Crystal & Symmetry & System & Method & Remark & Result \\
\hline
SrLa3Mn3CrO12 & R3 & at 300 K & r2SCAN+U & - & cubic-to-harmonic force ratio in percent at classical thermal displacements 15; four-phonon percentage of the total scattering rate of heat-carrying phonons 16; wave-like tunneling share of κ$_L$ in percent 33 \\
Sr$_2$Ca$_2$Mg & I4/mmm, no. 139 & - & r2SCAN meta-GGA & - & plasma frequency along the a axis 3.7 eV; plasma energy along the c axis 3.6 eV \\
Heusler MgNi$_2$Sn & - & - & r2SCAN meta-GGA & - & relative increase in electrical resistivity with temperature at 300 K 0.35 % per K; electrical resistivity at 77 K 1.6 uOhm cm; 300 K resistivity of a 8 nm line along the most conductive of the three axes 21 uOhm cm; current-weighted carrier mean free path ℓ (300 K) 13 nm; Drude relaxation time at 300 K 13 fs; electronic thermal conductivity from the Wiedemann–Franz law at 300 K 86 W/m·K \\
Al6Ge5 & R-3c & - & r2SCAN meta-GGA & - & u$_{rms}$ of Al along c at 298 K 0.106 Å; root mean square atomic displacement (Al, ⊥ c, 298 K) 0.104 Å; u$_{rms}$ of Ge along c at 298 K 0.090 Å; root mean square atomic displacement (Ge, ⊥ c, 298 K) 0.095 Å \\
K$_2$NaInP$_2$ & Ibam, no. 72 & p-type conduction & r2SCAN with spin–orbit coupling & - & Seebeck coefficient (1e+18 cm⁻³ doping, 900 K) 762 uV/K; Seebeck coefficient (1e+19 cm⁻³ doping, 900 K) 564 uV/K; Seebeck coefficient (1e+20 cm⁻³ doping, 900 K) 368 uV/K; Seebeck coefficient (1e+21 cm⁻³ doping, 900 K) 186 uV/K \\
CrSnMoO6 & P42nm & at 600 K & r2SCAN+U & - & phonon thermal conductivity 10 W/m·K; κ$_{lat}$ without phonon-isotope scattering 10 W/m·K; lattice thermal conductivity at a grain size of 100 nm 6.5 W/m·K; lattice component of thermal diffusivity 3.0 mm²/s; volumetric heat capacity at constant volume 3.41 MJ/(m³ K); anharmonic phonon line width in % of frequency (heat-capacity-weighted average) 2.2 \\
Li$_3$AuO$_3$ & P4$_2$/mnm, no. 136 & at 300 K & r2SCAN meta-GGA & - & κ$_L$ ∥ a (within one 100 nm grain) 3.3 W/m·K; lattice thermal conductivity along the b axis within a single 100 nm grain 3.3 W/m·K; κ$_L$ along c in a single 100 nm grain 3.4 W/m·K \\
Ba$_2$CuPO & P2$_1$/m, no. 11 & - & r2SCAN meta-GGA & without LO-TO splitting & maximum zone-center phonon frequency (no LO-TO splitting) 357 cm^-1 \\
Ge$_7$Si$_9$ & Pm, no. 6 & at 600 K & r2SCAN meta-GGA & - & frequency at 50% cumulative lattice thermal conductivity for 100 nm grains 80 cm^-1; frequency at 90% cumulative lattice thermal conductivity for 100 nm grains 182 cm^-1 \\
YSbF$_8$ & P2$_1$/m, no. 11 & CB electrons & r2SCAN with spin–orbit coupling & - & Seebeck coefficient (1e+18 cm⁻³ doping, 600 K) -576 uV/K; Seebeck coefficient (1e+19 cm⁻³ doping, 600 K) -378 uV/K; Seebeck coefficient (1e+20 cm⁻³ doping, 600 K) -191 uV/K; Seebeck coefficient (1e+21 cm⁻³ doping, 600 K) -58 uV/K \\
HfP$_2$Se$_6$ & R3, no. 146 & - & HSE06 hybrid DFT & - & electronic part of the relative permittivity (ε$_{el}$) 6.74; real part of the refractive index 2.60; birefringence Δn 0.515; normal-incidence reflectance below the band gap 0.197; electronic polarisability 37.9 Å³ per formula unit \\
TaFeP & Pnma, no. 62 & CB electrons & r2SCAN with spin–orbit coupling & The undoped crystal's own electrons and holes change the coefficient by 10 μV/K or more up to 10²¹ per cm³ at 300 K, up to 10²¹ at 600 K and up to 10²¹ at 900 K, and the second set's often at heavier doping and lower temperature too. Those values hang on the overlap, and on giving electrons and holes the same relaxation time. r2SCAN can close a real gap. HSE06 gives these bands no gap & Seebeck coefficient (1e+18 cm⁻³ doping, 900 K) -3 uV/K; Seebeck coefficient (1e+19 cm⁻³ doping, 900 K) -4 uV/K; Seebeck coefficient (1e+20 cm⁻³ doping, 900 K) -4 uV/K; Seebeck coefficient (1e+21 cm⁻³ doping, 900 K) -6 uV/K \\